DFT results

Task: estimate the LDA result for Pca2₁ HfO2 with 6.25% Gd on cation sites, compensated by vacancies on 1.56% of O sites ((111) film at -3% biaxial strain, one quasi-random Hf30Gd2O63 cell, single domain, axis 1 the long one and 3 along the polarization as counted from fluorite) (remark: not checked against measurements).
Answer: C11 450 GPa, C22 414 GPa, C33 389 GPa, C23 148 GPa, C13 169 GPa and C12 204 GPa

Task: estimate the PBEsol result for wurtzite AlN with Gd on 8.33% of the cation sites ((0001) film at -1% biaxial strain, one quasi-random Al44Gd4N48 cell, single domain) (remark: not checked against measurements).
Answer: C11 343 GPa, C12 147 GPa, C13 117 GPa, C33 329 GPa and C44 93 GPa

Q: What does HSE06 give for wurtzite AlN with Zn on 12.5% of the cation sites and Zr on 12.5% of the cation sites (stress-free, one quasi-random Al36Zn6Zr6N48 cell, single domain) (remark: not checked against measurements)?
A: The C11 is 338 GPa, the C12 is 146 GPa, the C13 is 120 GPa, the C33 is 269 GPa and the C44 is 102 GPa.

Q: What does r2SCAN give for wurtzite AlN alloyed with Ga and Lu at 8.33% and 8.33% of the cation sites, respectively (stress-free, one quasi-random Al40Ga4Lu4N48 cell, single domain) (remark: not checked against measurements)?
A: The C11 is 362 GPa, the C12 is 137 GPa, the C13 is 112 GPa, the C33 is 339 GPa and the C44 is 107 GPa.